Computed values

With HSE06, we obtain for the tellurium-arsenic pair (Te_{As}–As_{Ga}) in cubic gallium arsenide (charge 0, spin 1/2, about C3v symmetry, nucleus: As with 4 Ga at 2.45 to 2.46 Å, 6.15 Å from the atom with the most spin, mean of 6 alike) (remark: rough, as it's sensitive to the k-mesh) a ⁷⁵As NQCC of 5.45 MHz and an EFG asymmetry parameter η of 0.42.